Simulation summary

When CeSF (space group P4/nmm) is calculated with r²SCAN, the gap slope with pressure is -66.4 meV/GPa, the theoretical gap slope with log volume is 6.60 eV, the theoretical least direct gap slope with log volume is 6.60 eV, the log moment slope with log volume is 0.09 and the hydrostatic bulk modulus is 99.4 GPa.
When TmPd2Si2 (space group I4/mmm) is calculated with r²SCAN, the colour CIELAB (L*) is 78, the colour CIELAB (a*) is 3, the colour CIELAB (b*) is 11 and the colour CIELAB (C*) is 11.
We ran r2SCAN+rVV10 shifted to the HSE06 gap on Cd(HSO4)2 (space group P21/c) and found that its refractive index at long wavelengths is 1.62, its electronic permittivity is 2.64, its refractive index at 589 nm is 1.64, its birefringence at long wavelengths is 0.022, its birefringence at 589 nm is 0.023 and its Abbe number is 79.
When C10H18BF3NO3PS (space group P-1) is calculated with r2SCAN+rVV10 shifted to the HSE06 gap, the refractive index at 589 nm (at 23° from a) is 1.55, the refractive index at 589 nm (at 17° from b) is 1.72 and the refractive index at 589 nm (at 44° from c) is 1.75.
When SrYCuTe3 (space group Pnma) is calculated with r2SCAN+rVV10, the band centre from the valence band top (filled shells, Te 5p) is -2.66 eV.
We ran r²SCAN on ordered LaAuSn0.5Si0.5 (space group P3m1) and found that its absorption of a small sphere in water (400 to 700 nm) is 17 μm²/μm³ and its absorption of a small sphere in water (700 to 1350 nm) is 4.7 μm²/μm³.
When Ca2Cu3AuGe4 (space group P-4m2) is calculated with r²SCAN, the unscreened plasma energy of free electrons is 5.83 eV, the least unscreened plasma energy over polarisations is 5.37 eV, the lowest plasmon is 14.41 eV, the plasmonic quality −ε1/ε2 at 633 nm is 1.2, the sunlight absorbed by an opaque piece is 33 % and the daylight through a 10 nm film is 48 %.
When MgCd(NO2)4·2H2O (space group C2/c) is calculated with r²SCAN, the mean Bader charge (Mg) is 1.78 e, the mean Bader charge (Cd) is 1.33 e, the mean Bader charge (N) is 0.55 e, the mean Bader charge (H) is 0.64 e and the mean Bader charge (O) is -0.79 e.
When ordered CaCu2Ge0.5Si0.5 (space group P-3m1) is calculated with r²SCAN, the mean Bader charge (Ca) is 1.41 e, the mean Bader charge (Cu) is -0.44 e, the mean Bader charge (Ge) is -0.60 e and the mean Bader charge (Si) is -0.47 e.
When CrPd2Ag (space group P4/mmm) is calculated with r²SCAN, the absorption of a small sphere in water (400 to 700 nm) is 21 μm²/μm³ and the absorption of a small sphere in water (700 to 1350 nm) is 5.4 μm²/μm³.
We ran r2SCAN+U on Hg-1223 (Ba2Ca2Cu3HgO8) and found that its mean Bader basin volume (Ba) is 24.0 Å³, its mean Bader basin volume (Ca) is 11.1 Å³, its mean Bader basin volume (Cu) is 10.7 Å³, its mean Bader basin volume (Hg) is 31.7 Å³ and its mean Bader basin volume (O) is 13.1 Å³.
We ran HSE06 on Bi2MgHfO6 (space group P2_1/c) and found that its theoretical band gap is 4.1 eV.
We ran r2SCAN+rVV10 on C5H9LuN2O8 (space group C222_1) and found that its formation energy is -1.1 eV/atom.
We ran r²SCAN on Fe3Rh12Cu (space group P4/mmm) and found that its magnetic moment is 0.0 μB/atom.
We ran r2SCAN+U on Mg2Co3O8 (space group P-1) and found that its bulk modulus is 169 GPa.
We ran r²SCAN on Rb2RhCl2F4 (space group I4/mmm) and found that its nearest neighbours (Rh–F) is 1.91 Å, its nearest neighbours (Rh–Cl) is 2.33 Å and its nearest neighbours (Rb–F) is 3.19 Å.